DFT-LDA gives Sn4PbGeSi2 in Cm a volume of 28 Å³ per atom.
DFT (PBEsol) predicts that Li2SrSiS4 in I-42m has a volume of 20 Å³ per atom.
HISS predicts that Cs2SnHgBr6 in R-3 has a calculated smallest direct gap of 2.038 eV.
DFT (PBEsol) gives In5AlSb6 in R3 an elastic constant C44 of 17.46 GPa, a Poisson's ratio (Hill average) of 0.291, a Vickers hardness (empirical estimate) of 3.224 GPa, a longitudinal speed of sound in a polycrystal of 3.633 km/s, a transverse speed of sound in a polycrystal of 1.974 km/s and an elastic Debye temperature of 203.1 K.